{"formula": "BaB2S4", "sg": "Cc", "xc": "r²SCAN with spin–orbit coupling", "r2SCAN gap with SOC [eV]": 3.04}